hexagonal NiZr2P2(11-20) surface in #194, 7.5 Å thick film / N12 / D(E) averaged from about 0.2 eV below to about 0.2 eV above EF: 0.624 states/eV per atom
ZrTiPd in P4/mmm, (101) surface, 12.2 Å film / DFT (LDA) / work function Φ: 3.50 eV
orthorhombic LaBaNO(100) surface in #29, 11.1 Å thick film / DFT-HSE06 / average nearest-neighbor distance ⟨dNN⟩: 2.359 Å / extent of the slab's atomic coordinates along the surface normal: 8.639 Å / minimum interatomic distance: 2.151 Å
trigonal WHfC in #157, W-site Nb (Nb_W), 16.7% Nb-doped / LAK / D(E) averaged from about 0.4 eV below to about 0.4 eV above EF: 0.458 states/eV per atom
cubic MnMgRb2F6 in #225 / DFT-r2SCAN / largest local magnetic moment (spin contribution): 4.446 μ_B
tetragonal Ni2MgSi2 in #139, Si-site Zn (Zn_Si), substitution level 1/10 / DFT-r2SCAN / energy of substitution: 0.93 eV
tetragonal SnPb3Se2Te2 in #99 / DFT-HSE06 / computed max. energy gap near EF: 0.293 eV / computed highest occupied to lowest unoccupied eigenvalue gap: 0.293 eV
rhombohedral ZnO in #160, neutral Zn vacancy (V_Zn) (site 1 of 4), 32-site supercell / DFT-r2SCAN / average displacement of first-nearest-neighbor atoms away from the defect site: 0.178 Å / greatest distance moved by any host atom: 0.202 Å
monoclinic Zn9Ru2La3 in #12, La-site Ca (Ca_La) (17-fold site), substitution level 1/6 / DFT-PBEsol / D(E) averaged from about 0.4 eV below to about 0.4 eV above EF: 0.628 states/eV per atom
tetragonal Mg4CsAs3 in #123, As-site S (S_As) (8-fold site), substitution level 1/12 / DFT-PBEsol (remark: doubtful) / M_tot per cell: 0.097 μ_B / largest local magnetic moment (spin contribution): 0.002 μ_B
hexagonal Sn2Al3FeY3(10-10) surface in #189, 6.2 Å thick film / mBEEF / work function Φ: 3.86 eV
CdSn5Te5S in Cm / B3LYP / computed band-gap energy: 0.92 eV